First-principles data

Crystal	Space group	System	Method	Remark	Result
diamond cubic silicon	-	Pt_{Si}–S_{Si} pair, charge -1, spin 1/2, about Cs symmetry, nucleus: Si with 4 Si at 2.36 to 2.37 Å, 3.83 Å from the atom with the most spin, mean of 2 alike	DD-PBE0 on HSE06 geometries	this charge is never the stable one; the isotropic part lacks core polarization	Si-29 contact hyperfine constant -39.8 MHz; ²⁹Si anisotropic hyperfine parameter b (with A∥ = a + 2b) -3.69 MHz
clean wz-ZnO(10-10) surface	-	ordered monolayer of the phosphonic acid C12H24F3O3P (R-PO(OH)2 → RPO3H* + H*, R = 12,12,12-trifluorododecyl, H* on a surface anion), areal density 2.39 nm⁻², 2-molecule supercell	optB88-vdW on rev-vdW-DF2 geometries	this kind of calculation missed its lab check; such changes were mostly too negative; protons moved, so the layer isn't quite the equation's product	coating-induced work function change Δφ from the vacuum level shift under flat-band conditions 0.90 eV
PF3 adsorbate on the RhAl(110) slab with mixed Al–Rh termination and a pre-existing P adlayer of 7.9 atoms/nm²	-	periodic surface cell of 1.01 square nanometres	optB88-vdW//rev-vdW-DF2	the same calculation in rev-vdW-DF2 missed its lab check on clean surfaces; the layer has a lower arrangement that the search missed; the search may have missed a lower arrangement of the layer; it binds differently on the clean surface	E_ads − E_ads(clean surface), positive if weaker 1.22 eV
amorphous Ga-Zn oxide (Ga:Zn = 1:1)	-	O atom (of a hydroxyl; neighbours Ga at 1.86 Å (which has 4 O), Zn at 2.02 Å (4 O); H at 0.986 Å; 0.99 Å from the defect) at interstitial H (charge +1; as a hydroxyl; nearest metals Ga at 2.3 Å, Ga at 2.3 Å, Zn at 2.4 Å, Ga at 2.7 Å and Zn at 3.0 Å)	r2SCAN with half a core hole	such values missed their lab check; a learned potential made the glass; includes a lasting rearrangement of the glass	change in oxygen K-edge X-ray absorption onset energy from that of the same atom without the defect 1.37 eV; O K-edge XAS centroid shift vs. the same atom in the defect-free structure 1.19 eV
aqueous conversion of [Ag(C2H8N2)(OH)] (distorted T-shaped, singlet, ligand bound by 2 amine N) to [Ag(C2H8N2)(OH)] (linear, singlet, ligand bound by 1 amine N)	-	ligand, in any protonation state: ethylenediamine	ωB97M-V/SMD//B3LYP-D4 with no outer waters	not checked against measurements	standard Gibbs free energy change at 25 °C -2.5 kJ/mol
O-site N near the a-HfO2/a-InGa3Zn2O8 interface	-	1.5 Å from interface 1 in a-InGa3Zn2O8, coordinated by 2 Ga and 1 Hf	DFT-HSE06	one site in one model; this method missed its lab check	one third of the trace of the 14N hyperfine tensor A, atom with the most spin, charge state 0 25.4 MHz
monolayer of MoS2, then modified (added O: 11.5 per nm²)	-	recoil ejection of SO2 from the surface, kick along the outward normal to the group SO2 as a whole, which has 2 S-O bonds to the surface and whose S lies 3.55 Å below the highest atom, 1.40 nm² cell at 0 K	DFT-r2SCAN	not checked against measurements	frozen-geometry removal energy E_rem of neutral SO2 4.66 eV
tausonite (STO)	-	Mo_{i}	DD-RSH-CAM	a lower state may be missing; less sure for a partly filled d or f shell; this method missed its lab check	transition level ε(5+/4+) measured down from the CBM 2.11 eV
boron nitride	F-43m	Mn_{B}, charge -1, spin 5/2, about Td symmetry, nucleus: Mn with 4 N at 1.86 Å, part of the defect and with the most spin	r2SCAN on HSE06 geometries	-	net unpaired spin inside the atomic Voronoi polyhedron 4.076 electrons
a free-standing (110) film of 6 cation layers cut from rutile (P42/mnm) TiO2	-	2×1 cell, bare, doped with 2 Ga for Ti and 1 O vacancy per 38 Å² cell, dopants in the second cation layer	PBEsol on r2SCAN+rVV10 geometries	not checked against measurements	solution energy (taking up β-Ga2O3 and giving off rutile TiO2) 0.896 eV per Ga; change in vacuum-level offset upon doping (face nearer the dopants minus far face) 0.40 eV
zinc blende Si0.5Ge0.5	-	B_{Ge}–F_{i} pair, atomically ordered alloy, nearly Cs-symmetric defect with q = -1 and S = 1/2	DFT-HSE06	this charge is never the stable one; probably depends on the cell's size	summed spin population Σρ(B) 0.00 electrons; summed spin population Σρ(F) 0.04 electrons; summed spin population Σρ(Ge) 0.59 electrons; summed spin population Σρ(Si) 0.37 electrons
amorphous 1:3:2 indium-gallium-zinc oxide	-	O atom (neighbours Ga at 1.84 Å (which has 4 O), Ga at 1.86 Å (5 O), In at 2.22 Å (6 O)), pristine structure from quench run 8, 1 eV line broadening, absolute energy scale set by the measured peak of ZnO	r2SCAN with half a core hole	such values missed their lab check; a learned potential made the glass	photon energy at which the O K-edge absorption cross section first reaches 0.25 Mb 532.52 eV; O K-edge XAS intensity-weighted average energy (IWAE, 528–548 eV) 539.22 eV; oxygen K-edge absorption peak energy (1st of 4 peaks) 534.5 eV; O K-edge XAS peak position (peak 2 of 4) 536.5 eV; position of the 3rd of 4 oxygen K-edge X-ray absorption peaks 539.4 eV; O K-edge XANES peak energy (peak 4 of 4) 543.8 eV
diffusion of the interstitial F along the Σ5 (210)[001] symmetric tilt grain boundary in fluorite NiSi2	-	-	DFT-PBEsol	not checked against measurements; some host atoms leave their sites in the lowest form	energy barrier to migration along [001] 1.05 eV; energy barrier to migration along [1-20] 1.05 eV; lowest-direction migration energy relative to bulk -0.10 eV; migration barrier in the easiest direction minus the bulk's, plus the segregation energy -1.80 eV
dysprosia	Ia-3	Si_{O}	DD-RSH-CAM	-	ZPL energy for hole capture by the +4 charge state 3.37 eV; lattice relaxation energy for hole capture by the +4 charge state 3.01 eV
wurtzite aluminum nitride	-	P_{N}, total magnetic moment 1 μB for q = +1 and 0 μB for q = 0	HISS	such barriers missed their lab check, and real ones can be far lower	Marcus-theory energy barrier to hole capture, initial charge 0 0.05 eV
amorphous 1:1:2 indium-gallium-zinc oxide	-	O atom (bonded to 2 In and 1 Zn; 3.69 Å from the defect) at an O vacancy with one H 4.3 Å away (charge -1; as H on metal; the missing O was bonded to 2 In and 2 Zn; the metals nearest to the vacant site are In at 1.7 Å, Zn at 1.9 Å, Zn at 2.0 Å, Zn at 2.6 Å and Zn at 3.3 Å)	DFT-r2SCAN	such values missed their lab check; a learned potential made the glass; it may ionize in a larger cell; metals trap two of the electrons, and in HSE06 such forms are almost never as stable as charge +1; includes a lasting rearrangement of the glass; the sign means little, as η is near 1	nuclear quadrupole coupling constant C_Q of ¹⁷O 2.89 MHz; asymmetry parameter η of the electric field gradient tensor 0.94